DFT results

At the rev-vdW-DF2 level, an ordered monolayer of the sulfonic acid C4H10O3S (R-SO3H → RSO3* + ½ H2, R = butyl) on bare Cu(111) surface (3.64 molecules per nm², 1 per cell) shows a no. of gauche bonds in tails of 0 per cell, a ⟨N_bonds⟩ (molecule–surface) of 2 per molecule and an avg. bond length, adsorbate O to substrate Cu of 2.01 angstrom.